DFT results

We ran HSE on a missing silicon atom next to fluorine replacing oxygen (v_Si–F_O) in sinoite (Si2N2O) (charge -2, spin 1/2, about C1 symmetry, nucleus: Si with 3 N at 1.63 to 1.79 Å and 1 O at 1.66 Å, 4.46 Å from the atom with the most spin) (remark: the isotropic part lacks core polarization) and found that its ²⁹Si A-tensor principal component of least magnitude is -6.71 MHz, its intermediate-magnitude principal value of the ²⁹Si hyperfine tensor is -6.81 MHz and its ²⁹Si principal hyperfine coupling constant of largest magnitude is -10.2 MHz. We ran HSE on Ga on Si's site next to interstitial C in diamond cubic Si [Fd-3m] (charge 0, spin 1/2, about C2v symmetry, nucleus: Si with 1 Ga at 2.32 Å and 3 Si at 2.33 to 2.34 Å, 3.51 Å from the atom with the most spin, mean of 2 alike) (remark: the isotropic part lacks core polarization) and found that its ²⁹Si A-tensor principal component of least magnitude is -34.6 MHz, its intermediate-magnitude principal value of the ²⁹Si hyperfine tensor is -34.9 MHz and its ²⁹Si principal hyperfine coupling constant of largest magnitude is -49.1 MHz. We ran HSE on N on C's site next to P on C's site in 4H-SiC [P63mc] (4H polytype, charge +1, spin 1/2, on the hexagonal site of C and the hexagonal site of C, about C1 symmetry, nucleus: Si with 3 C at 1.86 to 1.87 Å and 1 N at 1.88 Å, 3.14 Å from the atom with the most spin) (remark: sensitive to the k-mesh; rough, as it's sensitive to the k-mesh; the isotropic part lacks core polarization) and found that its ²⁹Si A-tensor principal component of least magnitude is -19.3 MHz, its intermediate-magnitude principal value of the ²⁹Si hyperfine tensor is -19.6 MHz and its ²⁹Si principal hyperfine coupling constant of largest magnitude is -26.4 MHz. When a missing silicon atom next to boron replacing silicon (v_Si–B_Si) in zinc-blende SiGe (an ordered alloy, charge -1, spin 1, about Cs symmetry, nucleus: Si with 4 Ge at 2.40 to 2.42 Å, 4.44 Å from the atom with the most spin, mean of 2 alike) is calculated with HSE (remark: the isotropic part lacks core polarization), the ²⁹Si A-tensor principal component of least magnitude is -9.69 MHz, the intermediate-magnitude principal value of the ²⁹Si hyperfine tensor is -10.7 MHz and the ²⁹Si principal hyperfine coupling constant of largest magnitude is -19.3 MHz. We ran HSE on oxygen replacing nitrogen next to boron replacing silicon (O_N–B_Si) in beta-Si3N4 (charge -1, spin 1/2, on the N site with 3 Si at a mean 1.74 Å, about C1 symmetry, nucleus: Si with 4 N at 1.71 to 1.74 Å, 4.56 Å from the atom with the most spin) (remark: this charge is never the stable one; the isotropic part lacks core polarization) and found that its ²⁹Si A-tensor principal component of least magnitude is -41.8 MHz, its intermediate-magnitude principal value of the ²⁹Si hyperfine tensor is -42.0 MHz and its ²⁹Si principal hyperfine coupling constant of largest magnitude is -48.8 MHz. We ran HSE on magnesium replacing silicon next to boron replacing silicon (Mg_Si–B_Si) in low quartz (SiO2) (charge 0, spin 1/2, about C1 symmetry, nucleus: Si with 4 O at 1.60 to 1.61 Å, 3.59 Å from the atom with the most spin) (remark: the isotropic part lacks core polarization) and found that its ²⁹Si A-tensor principal component of least magnitude is -0.31 MHz, its intermediate-magnitude principal value of the ²⁹Si hyperfine tensor is 0.54 MHz and its ²⁹Si principal hyperfine coupling constant of largest magnitude is 0.62 MHz.